{"compound": "ordered InAl0.5Ga0.5O3", "space_group": "Cm", "method": "DFT-r2SCAN", "remark": "doubtful: it includes the strain energy of another functional's geometry", "excess enthalpy over a mechanical mixture of Cm InGaO3 and Cm InAlO3 [meV atom⁻¹]": -1.874}